β-Si3N4(0001) with 6.0 NH2 and 6.0 NH per nm², N atom (in NH; bonded to H, and to N and Si of the surface) of reacted NH (turned into H3N2 (with NH2 from the slab, on Si)), coverage 0.67 per nm² by r²SCAN+rVV10 (remark: other products may be lower) → N-H bond distance 1.02 angstrom, distance from N to the surface N atom it is bonded to 1.43 angstrom, N(adsorbate)-Si(surface) bond distance 1.74 angstrom, height relative to the topmost heavy atom of the surface before adsorption 0.1 angstrom